Simulation summary

Task: estimate the PBEsol ΔSCF on r2SCAN+rVV10 geometries result for a surface Ga atom (bonded to 3 O, and to N of the adsorbate; 1.2 Å below the adsorbate-free surface's top heavy atom) beside the adsorbed product of the step O-Zr(NEtMe)3* + H2O → O-Zr(NEtMe)2(OH)* + HNEtMe (earlier: Zr(NEtMe)4 binds at O-H and loses NEtMe as HNEtMe) on amorphous InGaZnO4 with 6.9 OH per nm² (coverage 0.86 per nm²) (remark: its lab check passed, but had no case like this; one small patch, and a learned potential made the glass; the surface is metastable, as it has a lower form; the product may have lower forms).
Answer: gallium 2p3/2 core-electron binding energy shift (ΔCEBE) from the same level in the substrate 0.36 eV